First-principles data

When NaIO2F2 [No. 63] is calculated with HSE, the calculated band gap is 6.01 eV. We ran HSE on Tl2PbS3 [No. 71] and found that its calculated band gap is 0.00 eV. When KSr2AtO6 [No. 148] is calculated with HSE, the calculated band gap is 3.09 eV. We ran HSE on Cs6Dy21S34Cl [No. 12] (remark: 4f levels left out) and found that its calculated band gap is 2.75 eV.